DFT results

[transition-state theory on HSE06-D3(BJ)//r2SCAN+rVV10] model SiOCH: methylated a-SiO₂, 2.8 Si-CH₃ nm⁻², 1.4 OH nm⁻², bis(ethylcyclopentadienyl)ruthenium adsorbed, surface cell area 1.45 nm², p = 10 Pa (remark: not checked against measurements; one patch of a glass that a learned potential made; the slab may have a lower form): log₁₀ of the equilibrium fractional surface coverage of the undissociated molecule at 250 °C, reactions excluded = -4.8
[transition-state theory on optB88-vdW//r2SCAN+rVV10] a-Si₃N₄ with 4.3 NH₂/nm² and 4.3 NH/nm², (2,4-dimethylpentadienyl)(ethylcyclopentadienyl)ruthenium adsorbed, surface cell area 1.16 nm², p = 10 Pa (remark: not checked against measurements; one patch of a glass that a learned potential made; the slab has a lower form): log₁₀ of the equilibrium fractional surface coverage of the undissociated molecule at 250 °C, reactions excluded = -4.3
[transition-state theory on optB88-vdW//r2SCAN+rVV10] clean (111) facet of Cu, (cyclopentadienyl)tris(dimethylamido)hafnium adsorbed on a full inhibitor layer of pyridine (bound by pyridine → C5H4N* + ½ H2; 4.7 per nm²), surface cell area 1.48 nm², p = 10 Pa (remark: not checked against measurements; with estimated vibrations): log₁₀ of the equilibrium fractional surface coverage of the undissociated molecule at 250 °C, reactions excluded = -8.2
[transition-state theory on ωB97M-V//r2SCAN+rVV10] a-HfO₂ (6.7 OH/nm²), tetrakis(tert-butoxo)hafnium adsorbed on a full inhibitor layer of trimethoxy(propyl)silane (bound by Si(nPr)(OMe)3 + H* → SiC5H13O2* + CH4O; 2.5 per nm²), surface cell area 1.19 nm², p = 10 Pa (remark: not checked against measurements; crowded by its periodic images; one patch of a glass that a learned potential made; with estimated vibrations): log₁₀ of the equilibrium fractional surface coverage of the undissociated molecule at 250 °C, reactions excluded = -7.8
[transition-state theory on rev-vdW-DF2//r2SCAN+rVV10] bare W(110), bis(ethylcyclopentadienyl)ruthenium adsorbed on a full inhibitor layer of (dimethylamino)trimethylsilane (bound by SiMe3(NMe2) → SiC5H14N* + ½ H2; 2.0 per nm²), 1.48 nm² cell, gas at 10 Pa (remark: not checked against measurements; with estimated vibrations): log₁₀ of the equilibrium fractional surface coverage of the undissociated molecule at 250 °C, reactions excluded = -9.6
[transition-state theory on optB88-vdW//r2SCAN+rVV10] (2×2)-O/Ru(0001) with 1/4 ML of O at hcp sites, RuO4 adsorbed, surface cell area 1.01 nm², p = 10 Pa (remark: not checked against measurements; a lower, reacted state exists): log₁₀ of the equilibrium fractional surface coverage of the undissociated molecule at 250 °C, reactions excluded = 0.0
[transition-state theory on optB88-vdW//r2SCAN+rVV10] bare (100) face of TiN, RuO4 adsorbed on a full inhibitor layer of ethanol (bound by EtOH → C2H5O* + ½ H2; 6.7 per nm²), less one molecule per cell,, surface cell area 1.78 nm², p = 10 Pa (remark: not checked against measurements; with estimated vibrations): log₁₀ of the equilibrium fractional surface coverage of the undissociated molecule at 250 °C, reactions excluded = 0.0
[transition-state theory on HSE06-D3(BJ)//r2SCAN+rVV10] F-terminated amorphous Al₂O₃ (7.2 F nm⁻²), HfCl4 adsorbed, surface cell area 1.11 nm², p = 10 Pa (remark: not checked against measurements; includes a rearrangement of the surface; one patch of a glass that a learned potential made; the slab has a lower form): log₁₀ of the equilibrium fractional surface coverage of the undissociated molecule at 250 °C, reactions excluded = 0.0
[transition-state theory on r2SCAN+rVV10] a-TiO₂ (4.1 OH/nm²), tricarbonyl(trimethylenemethane)ruthenium adsorbed on a full inhibitor layer of acetic acid (bound by AcOH + OH* → C2H3O2* + H2O; 4.1 per nm²), surface cell area 1.46 nm², p = 10 Pa (remark: not checked against measurements; one patch of a glass that a learned potential made; with estimated vibrations): log₁₀ of the equilibrium fractional surface coverage of the undissociated molecule at 250 °C, reactions excluded = -6.9